Computed values

Task: estimate the SOGGA result for orthorhombic AuTi2B2 (Cmmm).
Answer: mean density of states in a window of roughly ±0.2 eV centred on EF 0.376 states/eV per atom

Task: estimate the DFT-HSE06 result for rhombohedral W3Ti2 (R-3m).
Answer: heat of formation 0.0 eV atom⁻¹

Q: What does DFT-PBEsol give for SrNi2In3 (P6/mmm)?
A: The lowest ω_opt(Γ) (< 0 if imaginary) is 58.25 1/cm.

Task: estimate the mTASK result for trigonal Bi2CeAg3 (P-3m1).
Answer: magnetic moment per atom 0.2 μB/atom

Q: What does PET-OMat-S (machine-learned potential) give for RbYTe2 (R-3m)?
A: The VRH shear modulus G is 16.39 GPa, the Hill Young's modulus EH is 40.84 GPa, the C11 is 51.05 GPa, the C12 is 13.92 GPa, the C13 is 16.45 GPa and the C33 is 45.70 GPa.

Q: What does DFT (LDA) give for hexagonal Al2Ti (P6_222)?
A: The mean density of states in a window of roughly ±0.2 eV centred on EF is 1.230 states/eV per atom.

Q: What does TASK give for orthorhombic magnesium germanium diarsenide (Pna2_1)?
A: The electron effective mass m* is 0.44 m₀.

Q: What does HSE06+D3 give for tetragonal osmium tetraoxide (I-42m) (at 8 GPa) (remark: without LO-TO splitting)?
A: The ω_max(Γ) is 1082 1/cm.